First-principles data

AlB2-type YB$_{2}$ by HISS → calculated electronic band gap 0.00 eV; vs experiment: band gap = 0 eV (metallic, no gap)
Cu$_{6}$NiPt (P4/mmm) by WC → calculated electronic band gap 0.00 eV
AlGaSSe2 (Cc) by B3LYP → calculated electronic band gap 3.31 eV
Hf$_{2}$NaN$_{3}$ (P$\bar{3}$m1), +1% biaxial strain in the (0001) plane, other dimensions held by M06 → calculated electronic band gap 3.82 eV
ScTiAl4 (F-43m) by HSE06 → calculated electronic band gap 0.00 eV
GaNb$_{10}$Ge (C2/m) by r2SCAN → calculated electronic band gap 0.00 eV
AgPd$_{3}$Hf$_{2}$ (P4mm), +0.5% uniaxial strain along [001] by BEEF-vdW → calculated electronic band gap 0.00 eV
YScIn2N4 (R-3m), at 15 GPa by DSH → calculated electronic band gap 3.42 eV